| crystal | symmetry | case | functional | remark | result |
|---|---|---|---|---|---|
| reaction Mo(PhMe)2* → Mo(PhMe)* + PhMe* on Mo(110) precovered with 9.1 O per nm² | - | surface cell area 1.75 nm² | harmonic transition-state theory on RPBE//rev-vdW-DF2 | the barrier may be too high, as the path starts above the reactants' lowest state; the path may rise further; any barrier to entering the layer is left out; only an estimate, as no saddle converged; may be too fast, as any rise to the separated fragments isn't counted | log10 of the reaction probability per collision from the gas (300 °C, if the layer doesn't block it) -28.9 |
| tetragonal NbAl3 | I4/mmm, tetragonal | vanadium atom occupying a Nb lattice site, Δμi ≤ 0 and vacancy E_f ≥ 0 as the only bounds on the rich limits, no limits from other compounds | optB86b-vdW on r2SCAN geometries | not checked against measurements | solution energy (Nb-rich, V from bulk V) 0.67 eV; solution energy (Al-rich, V from bulk V) -1.01 eV |
| hydroxyl-covered monoclinic HfO2(-111) with OH densities of 2.3 nm⁻² (terminal) and 2.3 nm⁻² (bridging) | - | surface O atom (bonded to 3 Hf, and to Ti of the adsorbate; 1.3 Å below the adsorbate-free surface's top heavy atom) beside the adsorbed product of the step O-Ti(OiPr)3* + H2O → O-Ti(OH)(OiPr)2* + iPrOH (earlier: Ti(OiPr)4 binds at O-H and loses OiPr as iPrOH), adsorbed at an areal density of 0.76/nm² | PBEsol ΔSCF on r2SCAN+rVV10 geometries | its lab check passed, but had no case like this; the product may have lower forms | core-level O 1s binding energy (from the vacuum level of the adsorbate-free surface, calibrated to one measured line) 535.25 eV; core-level O 1s binding-energy shift (relative to the substrate's own line) -0.10 eV |
| Mg-doped GaSb (F-43m, 2.7×10²⁰ cm⁻³, 1.56% of Ga sites substituted) | - | non-SOC calculation, ordered array of charge-neutral dopants, undoped r2SCAN+rVV10 cell parameters | DFT-r2SCAN | the same calculation in HSE06 missed its lab check | rise of the absorption edge (undoped host with as many holes in rigid bands) 0.307 eV; optical effective mass (undoped host with as many holes in rigid bands) 0.304 m_e; unscreened plasma energy (undoped host with as many holes in rigid bands) 1.12 eV |
| amorphous InGaZnO4 | - | O atom (of a hydroxyl; neighbours In at 2.05 Å (which has 6 O), In at 2.12 Å (6 O); H at 0.978 Å; 0.98 Å from the defect) at interstitial H (charge +1; as a hydroxyl; nearest metals Ga at 2.3 Å, In at 2.5 Å, Zn at 2.5 Å, In at 2.8 Å and In at 3.4 Å), 1 eV broadening, energy scale calibrated to ZnO's measured peak | r2SCAN with a full core hole | such values missed their lab check; a learned potential made the glass; includes a lasting rearrangement of the glass | onset of the O K-edge absorption (where the cross-section reaches 0.25 Mb) 533.33 eV; centroid of the O K-edge absorption (over 528 to 548 eV) 539.49 eV; peak energy of the O K-edge absorption (1st of 2 peaks) 535.8 eV; peak energy of the O K-edge absorption (2nd of 2 peaks) 539.8 eV |
| rearranged amorphous Al2O3 with F | - | one impact of a neutral 25 eV Ar atom, normal incidence, impact parameters 1.32 Å to F (0.7 Å above the surface) and 1.45 Å to Al (0.5 Å below), slab at 0 K, depth measured from the topmost host atom, positive inward | r2SCAN molecular dynamics | one trajectory, not a mean; a learned potential made the glass | gain in potential energy (at 194.5 fs) 9.47 eV |
| Si–H bond-breaking reaction of SiGe with HF in aqueous media (cluster model: SiH(GeH3)(OH)–H) | - | associative attack at 1 molar etchant, with 3 more water molecules included explicitly | PBE0-D3(BJ)/SMD//B3LYP-D4 | this method missed its lab check | Gibbs energy barrier at 25 °C (largest rise from the reactants or any minimum reached first) 60.9 kJ/mol; log10 of the Eyring rate per bond in s⁻¹ (25 °C, 1 mol/L of etchant) 2.1 |
| cubic OsAl | Pm-3m, cubic | Sc atom occupying an Al lattice site (Sc_{Al}) | DFT-r2SCAN | - | Bader charge of Sc 1.53 e; magnetic moment of Sc 0 μB; relaxation volume 6.2 Å³; shortest Sc-Os distance 2.68 Å; shortest Sc-Al distance 2.98 Å |
| amorphous indium gallium zinc oxide with an atomic ratio of In:Ga:Zn = 10:1:1 | - | In atom (bonded to 5 O; 2.49 Å from the defect) at an O vacancy holding one H (charge +1; as H on metal; the missing O was bonded to 4 In; nearest metals In at 2.0 Å, In at 2.5 Å, In at 2.6 Å, In at 3.4 Å and In at 4.2 Å) | HSE06 on r2SCAN geometries | such values missed their lab check, which had only other elements; a learned potential made the glass; the sign means little, as η is near 1 | quadrupole coupling C_Q of ¹¹⁵In -204 MHz |
| amorphous In-Ga-Zn oxide (In:Ga:Zn = 3:1:2) | - | O atom (of a hydroxyl; neighbours Zn at 1.92 Å (which has 4 O), Zn at 2.03 Å (5 O), Zn at 2.15 Å (4 O); H at 0.973 Å; 0.97 Å from the defect) at interstitial H (charge +1; as a hydroxyl; nearest metals Zn at 2.4 Å, Zn at 2.5 Å, Zn at 2.7 Å, Zn at 2.8 Å and Ga at 3.1 Å) | r2SCAN with half a core hole | such values missed their lab check; a learned potential made the glass | shift of the onset of the O K-edge absorption (relative to the same atom without the defect) 3.40 eV; shift of the centroid of the O K-edge absorption (relative to the same atom without the defect) 1.73 eV |
| Si0.5Ge0.5(100)-(2×1):Cl with one Cl per dimer atom | - | reacted SiH2I2 (split into ClH2ISi (with Cl from the slab, with no bond to the surface) and I (on Ge)), adsorbed at an areal density of 0.82/nm² | r2SCAN on r2SCAN+rVV10 geometries | one random arrangement of the alloy; other products may be lower | shift of the vacuum level by the adsorbate (relative to the adsorbate-free surface) 0.00 eV |
| rhombohedral Bi2Se3 | R-3m, rhombohedral | Li interstitial (Li_{i}) | DFT-HSE06 | a lower state may be missing; this method missed its lab check | highest stable charge 1 e; lowest stable charge 0.00 e |
| 2×2-reconstructed AlN(0001) surface with N adatoms and H coverage | - | neutral B atom on Al's site, 1.00 nm² surface cell | r2SCAN+rVV10 | includes a rearrangement of the surface; the dopant has lost some of that site's bonds | mean length of the B atom's bonds to the host (in the top atomic layer (a site that bears an adatom)) 1.83 Å; mean length of the B atom's bonds to the host (in the third atomic layer) 1.54 Å |
| amorphous SiO2 with 4.1 OH groups/nm² | - | Cl atom (in ClSb; bonded to Sb) of the adsorbed product of the step O-H* + O-SbCl2* → (O)2SbCl* + HCl (earlier: SbCl3 binds at O-H and loses Cl as HCl), adsorbed at an areal density of 0.69/nm² | r2SCAN on r2SCAN+rVV10 geometries | one small patch, and a learned potential made the glass; the surface is metastable, as it has a lower form; the product may have lower forms | Bader charge of Cl (ground state) -0.56 e |
| amorphous indium gallium zinc oxide with an atomic ratio of In:Ga:Zn = 3:1:1 | - | In atom (bonded to 6 O; 2.70 Å from the defect) at interstitial H (charge +1; as a hydroxyl; nearest metals Zn at 2.4 Å, Zn at 2.4 Å, In at 2.7 Å, In at 2.9 Å and Ga at 3.0 Å) | DFT-r2SCAN | not checked against measurements; a learned potential made the glass; without the cell's charged background, about 0.2 eV higher per unit of positive charge; with the core hole its sign may differ | initial-state In 1s binding-energy shift (relative to its element's mean in the defect-free film) 0.15 eV; initial-state In 1s binding-energy shift (relative to the same atom without the defect) -0.01 eV |
| elementary step CH2CCH(CH2)O* + O* → CH2CH(O)CCH* + OH* on Ir(100) | - | - | harmonic transition-state theory on RPBE//rev-vdW-DF2 | - | log10 of the forward rate constant in s⁻¹ (200 °C, per site at unit coverages) 4.6; log10 of the forward rate constant in s⁻¹ (300 °C, per site at unit coverages) 6.0; log10 of the forward rate constant in s⁻¹ (400 °C, per site at unit coverages) 7.0; log10 of the backward rate constant in s⁻¹ (300 °C, per site at unit coverages) 4.0 |